First-principles data

Within MACE-MPA-0 (machine-learned potential), Pt3Ni5 [P4/mmm] is found to have a ΔH<sub>f</sub> of -0.05 eV/atom.
MgZrCo<sub>2</sub> [Fm-3m] was studied in HSE06 hybrid DFT (remark: doubtful: it includes the strain energy of another functional's geometry), where its ΔH<sub>f</sub> equals 0.01 eV/atom.